First-principles data

optB88-vdW//rev-vdW-DF2 run on reaction Mo((CH3)3CN)2(N(CH3)2)2(g) + 24 N2O(g) → Mo(s) + 12 CO2(g) + 15 H2(g) + 26 N2(g) (remark: this method missed its lab check, putting depositions too far uphill) finished: reaction energy without zero-point or thermal corrections = -50.50 eV, ΔrG at 200 °C, pi = 1 bar for every gas = -72.61 eV, ΔrG at 300 °C, pi = 1 bar for every gas = -76.37 eV, ΔrG at 400 °C, pi = 1 bar for every gas = -80.21 eV
rev-vdW-DF2 run on reaction Ru(acac)2(CO)2(g) + 2 CH3CH2OH(g) → Ru(s) + 2 CH3CHO(g) + 9/2 C2H4(g) + 3 CO2(g), acac: acetylacetonate (remark: this method missed its lab check, putting depositions too far uphill) finished: reaction energy without zero-point or thermal corrections = 3.90 eV, ΔrG at 200 °C, pi = 1 bar for every gas = -1.40 eV, ΔrG at 300 °C, pi = 1 bar for every gas = -2.38 eV, ΔrG at 400 °C, pi = 1 bar for every gas = -3.35 eV
r2SCAN+rVV10//rev-vdW-DF2 run on reaction 1/2 [RhCl(PF3)2]2(g) + 1/6 SiH4(g) → Rh(s) + 2 PF3(g) + 1/6 SiCl2(g) + 2/3 HCl(g) (remark: this method missed its lab check, putting depositions too far uphill) finished: reaction energy without zero-point or thermal corrections = 1.64 eV, ΔrG at 200 °C, pi = 1 bar for every gas = -0.15 eV, ΔrG at 300 °C, pi = 1 bar for every gas = -0.49 eV, ΔrG at 400 °C, pi = 1 bar for every gas = -0.82 eV